Calculated properties

## t-HfO$_{2}$(100) slab, outermost layer half a plane of HfO$_{2}$, subsurface HfO$_{2}$, from the bulk band edges
hybrid DFT (HSE06) results
electron affinity: 0.93 eV
measured: HfO2 (phase not stated): electron affinity 2.5 eV

## mullite-type Al$_{5}$O$_{6}$(BO$_{3}$), (110) surface, outermost layer O (out of AlO$_{2}$), subsurface AlO (out of AlO$_{2}$) and Al, from the bulk band edges
DFT (r2SCAN) results
electron affinity: 2.74 eV

## SrLa$_{2}$RhO$_{6}$(001) slab [P2$_{1}$/c, No. 14], outermost layer O, subsurface 2 La, from the bulk band edges
DFT (r2SCAN) results
electron affinity: 2.69 eV

## Ag$_{2}$TeO$_{3}$(010) slab [P2$_{1}$/c, No. 14], outermost layer O, subsurface Ag, from the bulk band edges
hybrid DFT (HSE06) results
electron affinity: 4.06 eV

## Bi$_{2}$AlSe$_{2}$BrCl$_{4}$(010) slab [P$\bar{1}$, No. 2], outermost layer half a plane of Br, subsurface Cl, from the bulk band edges
hybrid DFT (HSE06) results
electron affinity: 4.88 eV

## Ba$_{3}$(BO$_{3}$)$_{2}$(0001) slab [R$\bar{3}$c, No. 167], outermost layer BO$_{3}$, subsurface 3 Ba, from the bulk band edges
hybrid DFT (HSE06) results
electron affinity: -0.86 eV

## AgCuIn$_{2}$S$_{4}$(103) slab [I$\bar{4}$2m, No. 121], outermost layer half a plane of Ag, subsurface S, from the bulk band edges
DFT (r2SCAN) results
electron affinity: 5.01 eV

## MgCd$_{3}$O$_{4}$(210) slab [P$\bar{4}$3m, No. 215], outermost layer half a plane of Cd, subsurface O, Mg (out of MgCd) and O, from the bulk band edges
DFT (r2SCAN) results
electron affinity: 4.59 eV

## KAlH$_{4}$P$_{4}$O$_{14}$(010) slab [P$\bar{1}$, No. 2], outermost layer half a plane of KH$_{2}$, subsurface O, from the bulk band edges
hybrid DFT (HSE06) results
electron affinity: -0.15 eV

## Cu2MgSiSe4 [Pmn21], (010) surface, ending in 2 Se over 2 Cu, from the bulk band edges
hybrid DFT (HSE06) results
electron affinity: 3.55 eV

## GeSi$_{3}$(100) slab [P$\bar{4}$m2, No. 115], outermost layer GeSi, subsurface 2 Si, from the bulk band edges
hybrid DFT (HSE06) results
electron affinity: 4.36 eV

## Rb$_{2}$RuO$_{4}$(101) slab [Pnma, No. 62], outermost layer half a plane of O, subsurface half a plane of O and RuO$_{2}$, from the bulk band edges
hybrid DFT (HSE06) results
electron affinity: 3.14 eV

## Ba$_{6}$Si$_{2}$O(001) slab [P2$_{1}$/c, No. 14], outermost layer half a plane of O, subsurface 2 Ba, from the bulk band edges
hybrid DFT (HSE06) results
electron affinity: 1.94 eV

## BaCr$_{10}$S$_{16}$(010) slab [P$\bar{1}$, No. 2], outermost layer 2 S, subsurface 2 Cr, from the bulk band edges
DFT (r2SCAN) results
electron affinity: 5.45 eV

## NaBa$_{4}$Sb$_{3}$O$_{12}$(100) slab [Im$\bar{3}$m, No. 229], outermost layer half a plane of Ba$_{4}$O$_{2}$, subsurface O, from the bulk band edges
DFT (r2SCAN) results
electron affinity: 1.73 eV

## C12H8MnN4S2 [C2/c], (110) surface, ending in 2 H (out of C3H2NS) over 2 C, C2H2, CNS, H, H, CH, C3NS (out of C3H2NS) and C, from the bulk band edges
hybrid DFT (HSE06) results
electron affinity: 2.28 eV